Calculated properties

According to r2SCAN+rVV10, Ta₂WS₆ in C2/m has a states at Fermi level with spin-orbit coupling of 0.26 per eV per atom and a cohesive energy with spin-orbit coupling of 5.70 eV/atom.
According to DFT-r2SCAN, Sr₂Pt₈As in Amm2 has a states at Fermi level with spin-orbit coupling of 0.49 per eV per atom.
According to DFT-r2SCAN, Sr2Ir4Ge3As in P-4m2 has a states at Fermi level with spin-orbit coupling of 0.39 per eV per atom.
At the DFT-r2SCAN level, LaPtAuCd2 in I4mm shows a states at Fermi level with spin-orbit coupling of 0.52 per eV per atom.
At the DFT-r2SCAN level, Ta₅Rh in Cmmm shows a states at Fermi level with spin-orbit coupling of 0.65 per eV per atom and a cohesive energy with spin-orbit coupling of 7.36 eV/atom.
According to DFT-r2SCAN, Ir in R-3m has a states at Fermi level with spin-orbit coupling of 1.06 per eV per atom and a cohesive energy with spin-orbit coupling of 6.33 eV/atom. In the lab, Ir (Fm-3m) shows a cohesive energy of 665 kJ/mol (enthalpy of atomization).
At the DFT-r2SCAN level, Ti₂Pd₃Au₂ in C2/m shows a states at Fermi level with spin-orbit coupling of 0.63 per eV per atom.
According to DFT-r2SCAN, Rb₂TlCuF₆ in Fm-3m has a states at Fermi level with spin-orbit coupling of 0.04 per eV per atom.